compound  space group  case  theory  E_f [eV]
Ta3W2N5  Amm2  neutral W vacancy (site 2 of 2), 50-atom cell, from the pure elements  PET-OMat-S (machine-learned potential)  -1.1
cubic ordered Ba0.75Sr0.25Au  Im-3m, no. 229  neutral interstitial N atom, vs. pure elements, 32 atoms/cell  DFT (r2SCAN)  0.2